compound  system  functional  remark  Φ (with adsorbate) [eV]
Ir(111)-(2×2) with 0.25 ML of O in fcc sites  intact adsorbed Co(CO)3(NO), coverage 0.98 per nm²  r²SCAN on r²SCAN+rVV10 geometries  partly dissociated, with a bond stretched by over 18%; at best metastable, as a reacted form is lower  5.61
bare (110)-oriented tantalum surface  reacted SiH3(NiPr2) (split into C6H14NSi (on Ta) and 3 × H (on Ta)), coverage 0.81 per nm²  r²SCAN on r²SCAN+rVV10 geometries  other products may be lower  4.20
clean TiN(100) slab  adsorbed product of the step AlCl3 → AlCl2* + Cl*, coverage 0.86 per nm²  r²SCAN on r²SCAN+rVV10 geometries  the product may have lower forms  4.24